Computed values

* 4H-carborundum in P63mc, No. 186, point defect Ga_Si, 4H phase, 1×10²⁰ cm⁻³ defects on Si h sites, charge state -1, without free-carrier scattering: PBEsol (partly with r²SCAN force constants) + T-matrix and Boltzmann transport (remark: the same calculation in r2SCAN missed its lab check on dopants that give free carriers; the defect's scattering is probably a little low; from a small supercell, whose images affect the defect strongly) lattice thermal conductivity perpendicular to the c axis at room temperature 212 W/m-K, κph(300 K) along c 188 W/m-K